Calculated properties

tetragonal Sr$_{2}$CuNiO$_{3}$Se (#129) by r²SCAN+rVV10 => density of states within about 0.4 eV of the Fermi level 0.347 states/eV per atom, spin polarisation near the Fermi level 26.05 %, largest spin moment on one atom 1.064 μB
trigonal Mn4 Nb1 W1 (#164) by HSE06 hybrid DFT => calculated band gap 0.00 eV